With DFT (PBE), we obtain for In substituting for Ge in GeSi3C3Sn (P3m1) (1 in 4) (remark: doubtful) a substitution energy of 0.77 eV.